LaYO3 in P21/m by PW91 (remark: doubtful) => mh* (harmonic average over directions) 4.707 m_e
ordered InGa0.5Al0.5O3 in R3, +1% [0001] uniaxial strain by DFT-PBEsol => mh* (harmonic average over directions) 1.638 m_e, elastic strain energy 0.558 meV per atom, uniaxial stress (+ tensile, − compressive) 2.031 GPa
tetragonal HgCu2I4, +2.4% isotropic strain within the (100) plane by GFN1-xTB (tight binding) => mh* (harmonic average over directions) 1.514 m_e, elastic strain energy 3.315 meV per atom, average in-plane normal stress (+ tensile, − compressive) 0.641 GPa
Sn2MgTeO6 in Fm-3m by DFT-r2SCAN (remark: doubtful) => mh* (harmonic average over directions) 0.583 m_e
Ti2SnPb3O9 in Cmmm by DFT-r2SCAN (remark: doubtful) => mh* (harmonic average over directions) 0.522 m_e
TiZrPtS6, isolated sheet by DFT-PBEsol => mh* (harmonic average over directions) 0.417 m_e
ordered Ge0.25Sn0.5Si0.25O2 in C2/m by DFT-PBE => mh* (harmonic average over directions) 1.428 m_e
ilmenite-type SnZnO3 in R-3 by DFT-PBE (remark: doubtful) => mh* (harmonic average over directions) 2.530 m_e